Simulation summary

## the product complex of the gas-phase ligand exchange IrF6 + Al(CH3)2Cl → IrClF5 + Al(CH3)2F, quartet
ωB97X-D3(BJ) results
S − S(separated reactants) at 298 K and 1 bar: -136.9 J/(mol K)
d(F–Al) of the shorter extra bond linking the two reactants: 1.84 angstrom
F-Al Mayer bond index for the shorter of the additional bonds between the reactant fragments: 0.58
F–Al bond length for the longer additional bond between the two reactants: 1.88 angstrom
bond order (Mayer) of the longer extra fluorine–aluminum bond joining the two reactants: 0.54
internuclear distance R(F–Cl) of the additional bond between the two reactant fragments: 4.02 angstrom

## reactant complex of the gas-phase reaction Hf(CH3O)(MeCp)2(CH3) + HOSiH2OSiH2OH → Hf(OSiH2OSiH2OH)(CH3O)(MeCp)2 + CH4, singlet; second reactant: a molecular model of a pair of neighbouring silanols; surface modeled: silica
ωB97X-D3(BJ) results
S − S(separated reactants) at 298 K and 1 bar: -215.8 J/(mol K)
Hirshfeld charge of the first reactant fragment: 0.18 e

## entrance-channel complex of the gas-phase HfCl₄ + B(OH)(OSiH₃)₂ → Hf(OB(OSiH₃)₂)Cl₃ + HCl reaction, singlet; second reactant: a molecular model of boron's hydroxyl; surface modeled: silica
ωB97X-D3(BJ) results
S − S(separated reactants) at 298 K and 1 bar: -159.4 J/(mol K)
Hirshfeld charge of the first reactant fragment: -0.15 e

## gas-phase complex formed between C₆H₅NH₂ and cyclic OSiH₂OSiH₂OSiH₂OSiH₂ before they react to yield C₆H₅NHSiH₂OSiH₂OSiH₂OSiH₂OH, singlet; second reactant: a molecular model of a siloxane ring of four Si; surface modeled: silica
ωB97X-D3(BJ) results
S − S(separated reactants) at 298 K and 1 bar: -182.7 J/(mol K)
Hirshfeld charge of the first reactant fragment: 0.13 e